First-principles data

With DFT-r2SCAN, we obtain for Sm2Ru in Pnma a G of 19 GPa and a Young's modulus E of 52 GPa. With DFT-r2SCAN, we obtain for Nb3AlC2 in P63/mmc a G of 149 GPa and a Young's modulus E of 362 GPa.